First-principles data

r2SCAN+rVV10 gives a KDyS$_{2}$(0001)/rhombohedral alumina(0001) junction a work of separation of 0.716 J m-2, a minimum interfacial distance of 2.49 angstrom and a potential step due to the interface dipole of -2.36 eV. r2SCAN+rVV10 gives a terbium arsenide (100)/indium monoselenide (0001) (P6$_{3}$/mmc) junction (remark: this method failed a lab check: work of separation) a work of separation of 0.356 J m-2. r2SCAN+rVV10 predicts that Fm-3m Au(100) on Fm-3m ThGe(100) has a work of separation of 2.42 J m-2, a minimum interfacial distance of 2.48 angstrom and a junction contact potential of 1.29 eV. r2SCAN+rVV10 with HSE06 band edges gives a trigonal germanium dioxide (10$\bar{1}$1)/holmium oxide (100) junction (remark: 4f levels left out) a valence band step from Ho$_{2}$O$_{3}$ to GeO$_{2}$ of -2.28 eV and a conduction band step from Ho$_{2}$O$_{3}$ to GeO$_{2}$ of -2.39 eV. r2SCAN+rVV10 with HSE06 band edges predicts that P63/mmc CrSb(10-10) on Pm-3m TlBr(100) (remark: this method failed a lab check: a barrier's change between two metals on one substrate) has an n-type SBH of 0.929 eV and a p-type SBH of 0.921 eV. DFT-r2SCAN predicts that Ca5Ga2As6 [Pbam] has a modulus of elasticity in shear of 37 GPa and an elastic modulus (E) of 91 GPa. r2SCAN+rVV10 with HSE06 band edges predicts that a zinc telluride (110)/sodium selenide (111) junction has a valence band step from Na$_{2}$Se to ZnTe of -0.556 eV and a conduction band step from Na$_{2}$Se to ZnTe of -1.47 eV. r2SCAN+rVV10 predicts that a magnesium germanium nitride (010)/tantalum(V) nitride (110) junction has a work of separation of 1.73 J m-2, a minimum interfacial distance of 1.88 angstrom and a potential step due to the interface dipole of -0.303 eV. r2SCAN+rVV10 with HSE06 band edges predicts that a lead selenide (100)/tin dioxide (100) junction, fit 2 has a valence band step from SnO$_{2}$ to PbSe of 3.67 eV and a conduction band step from SnO$_{2}$ to PbSe of 1.13 eV. r2SCAN+rVV10 gives thallium(0001)/tantalum hemicarbide (01$\bar{1}$2) a work of separation of 2.20 J m-2, a W$_{ad}$ (capped at 2γ_metal) of 0.938 J m-2, a Young contact angle θ$_{Y}$ of 0 degrees and an interfacial distance of 1.93 angstrom. HSE06 with r2SCAN's spin-orbit shift predicts that boron nitride/platinum dioxide bilayer has a calculated energy gap of PtO$_{2}$ of 3.43 eV and a calculated energy gap of BN of 5.65 eV. r2SCAN+rVV10 with HSE06 band edges predicts that Pm-3m PrHg(100) on Cmce Ba2PdF6(100) (remark: this method failed a lab check: a barrier's change between two metals on one substrate; 4f levels left out) has an n-type SBH of 0.442 eV and a p-type SBH of 3.58 eV. r2SCAN+rVV10 with HSE06 band edges gives a Co$_{2}$Al$_{9}$(101) contact to potassium cuprate(III) (110) (remark: this method failed a lab check: a barrier's change between two metals on one substrate) an n-type SBH of 0.488 eV and a p-type SBH of 2.45 eV. DFT-r2SCAN gives PaYBa$_{2}$O$_{6}$ [#225] a formation energy per atom of -3.61 eV atom⁻¹. DFT-r2SCAN predicts that the gallium nitride–Si$_{0.6}$Sn$_{0.4}$O$_{2}$ interface (remark: a learned potential made the glass) has a gate insulator density ρ$_{ins}$ of 3.42 g/cm^3 and a relative permittivity of the insulating film at optical frequencies of 2.55. DFT-r2SCAN predicts that La2Ir2Si [C2/c] has a formation energy per atom of -0.92 eV atom⁻¹.